InB2N3 in P63/m
functional: HISS
calculated smallest direct gap: 3.783 eV

Be3Zn4S5Se2 in R3m, +2.25% shear strain between [1-100] and [0001]
functional: r2SCAN meta-GGA
hole mass (harmonic mean over directions): 0.514 m_e
energy relative to the unstrained cell: 0.984 meV/atom
shear stress: 0.812 GPa